{"compound": "monoclinic Tl2Ge2Se5", "space_group": "C2/c", "system": "temperature: 300", "method": "Boltzmann equation in r²SCAN+rVV10", "r2SCAN BTE lattice thermal conductivity at room temperature, averaged over x, y and z [W m-1 K-1]": 0.29, "κ_lat along the lowest-conductivity axis (T = 300 K, BTE, r²SCAN) [W m-1 K-1]": 0.26, "max/min LTC anisotropy at room temperature (DFT-r2SCAN + BTE)": 1.25, "average frequency-normalised phonon broadening at room temperature from r2SCAN including dispersion interactions [%]": 3.9, "coherence fraction κC/(κP + κC) at room temperature in vdW-corrected r2SCAN [%]": 37}